Calculations on Nb3 O12 Sr4 Ti1 in P4/mmm, tetragonal with r²SCAN, for the best-conducting or the mean polarisation yield a lowest plasmon energy (best-conducting or mean polarization) of 2.02 eV. Calculations on C1 Mn2 in Pnnm, orthorhombic with r2SCAN yield a theoretical Eg of 0.00 eV.